{"formula": "4H-SiC", "sg": "#186", "case": "substitutional Be impurity at the Si site, 4H polytype, charge -1, spin 1/2, on the hexagonal site of Si, about Cs symmetry, nucleus: C with 4 Si at 1.88 to 1.90 Å, 2.95 Å from the atom with the most spin", "xc": "r²SCAN on HSE06 geometries", "Voronoi atomic spin population ρ [electrons]": 0.040}